ZrTiO4 (P2_12_12) by r2SCAN, of the electrons alone, at long wavelengths => index of refraction (n) 2.379, birefringence 0.142 [measured: ZrTiO4 (Pbcn): refractive index 2.2 (film, at 500 nm)]
NaHoTi2O6 (Pmc2_1) by r2SCAN, of the electrons alone, at long wavelengths => index of refraction (n) 2.296, birefringence 0.057
LiHfF5 (I-4) by r2SCAN, of the electrons alone, at long wavelengths => index of refraction (n) 1.435, birefringence 0.006
Pb2GeF8 (C2/m) by r2SCAN, of the electrons alone, at long wavelengths => index of refraction (n) 1.635, birefringence 0.046